Computed values

## PdCo2 (Immm), (100) facet, 3.9 Å thick film
GGA-PBEsol results
computed band gap: 0.0 eV

## CoFe2Mn2 (Cm)
MACE-MPA-0 (machine-learned potential) results
lowest zone-centre optic mode frequency (negative when imaginary): 106.7 cm-1

## Pd2MoNbSi2 (Pmn21), neutral Si-on-Nb antisite defect (Si_Nb), 24-atom supercell, referenced to the pure elements
GGA-PBE results
defect formation enthalpy ΔHf: 2.4 eV

## Na3Ag2F5 (Immm), (010) surface, 9.7 Å film
GGA-PBE results
IP: 5.0 eV

## AlSc3N4 (Pmmm), neutral Al-on-Sc antisite defect (Al_Sc) (site 2 of 2), +0.75% biaxial strain in the (100) plane (cubic {110}), 32-atom supercell, referenced to the pure elements
LAK results
remark: doubtful: it includes the strain energy of another functional's geometry
defect formation enthalpy ΔHf: 2.2 eV

## NbSSe (P-6m2), neutral S vacancy, 24-atom cell, from the pure elements
PET-MAD-S 1.6 (machine-learned potential) results
remark: doubtful: it includes the strain energy of another functional's geometry
defect formation enthalpy ΔHf: 2.8 eV

## PbAuY (F-43m), (110) facet, 4.8 Å thick film
GGA-PBE results
remark: doubtful: it includes the strain energy of another functional's geometry
surface energy σ: 1.0 J m⁻²

## GeSiN2O, (100)-oriented film, roughly 10 angstroms thick, using the ordered phase's crystallographic axes, outermost nitrogen atoms replaced by arsenic
GGA-PBEsol results
IP: 5.3 eV

## rutile (titanium(IV) oxide), (001) facet, 5.9 Å thick film
HSE results
computed band gap: 4.3 eV
observed: bulk TiO2 (rutile, P42/mnm): band gap 3.0 eV

## beta-trisilicon tetranitride, (0001) facet, 7.3 Å thick film
PET-OMat-S (machine-learned potential) results
surface energy σ: 2.7 J m⁻²
observed: Si3N4 (phase not stated): mean surface energy 1.8 J/m² (clean powder)

## RuZrN2 (R-3m), (11-20) facet, 10.0 Å thick film
GGA-PBE results
surface energy σ: 2.7 J m⁻²

## Ag6AsNO8 (P23)
r²SCAN results
computed band gap: 0.0 eV

## Zr2Se3Te (Cm)
PBE+D3(BJ) results
mean interlayer distance: 6.234 Å

## Al2Cu2Ti3 (I4mm), Pt at the Cu position (Pt_Cu) (site 2 of 2), Pt doping level: 25%
optB86b-vdW results
density of states within about 0.4 eV of the Fermi energy: 0.763 states/eV per atom

## half-Heusler MgLiAs, (110) facet, 4.4 Å thick film
GGA-PBE results
electron affinity (EA): 2.9 eV

## Pb5Se3Te2 (C2/m), (100) facet, 12.7 Å thick film
GGA-PBE results
computed minimum vertical band gap: 1.007 eV